M06-SX gives Mo1 S1 Se3 Te2 W2 [P1] (P1 atomic arrangement with 46% mixed pairs) (remark: doubtful: it includes the strain energy of another functional's geometry) an energy relative to the Cm ordering with 42% unlike pairs of 5.212 meV atom⁻¹. LDA predicts that ordered PbS0.625Se0.375 [C2/m] (C2/m atomic arrangement with 46% mixed pairs) (remark: doubtful: it includes the strain energy of another functional's geometry) has an energy relative to the Cm ordering with 42% unlike pairs of -1.013 meV atom⁻¹. LDA predicts that Al1 As5 B2 Ga2 [Cm] (Cm atomic arrangement with 50% mixed pairs) (remark: doubtful: it includes the strain energy of another functional's geometry) has an energy relative to the Cm ordering with 42% unlike pairs of 0.205 meV atom⁻¹.